First-principles data

[r²SCAN+D4] lithium selenide (Pnma, orthorhombic): formation energy per atom = -1.38 eV/atom; vs measured: Li2Se (Fm-3m): formation enthalpy = -1.5 eV/atom (298 K, average of two measurements, calorimetry)
[HSE06] potassium metaphosphate (R3m, rhombohedral): formation energy per atom = -2.07 eV/atom; vs measured: KPO3 (monoclinic, P21/c): formation enthalpy = -1246 kJ/mol